SiH2I2/h-BN (freestanding monolayer) (0.74 intact molecules per nm²) was studied in r2SCAN+rVV10, where its d_min(I_ads···B_surf), nonbonded equals 3.69 Å, its largest change in I-Si bond length on adsorption equals 0.003 Å and its largest change in Si-H bond length on adsorption equals 0.002 Å.